First-principles data

Crystal	Space group	System	Method	Work function [eV]
AgHg	Pmma	(001) surface, another cut	r²SCAN	4.39